DFT results

When dissolved K in RuTi (Pm3̄m, no. 221) (chemical-potential range limited by precipitation of the pure elements or by vacancies forming spontaneously, without other compounds as competing phases) is calculated with RPBE on r2SCAN geometries (remark: the same calculation in r2SCAN missed its lab check; may not be converged with the cell's size; this route is in doubt), the equilibrium E_a for Ti-vacancy-assisted diffusion from the ground-state site, Ru-rich is 4.27 eV and the Ti-rich equilibrium activation enthalpy of diffusion via V_Ti, with its most stable site as the zero of energy is 6.38 eV.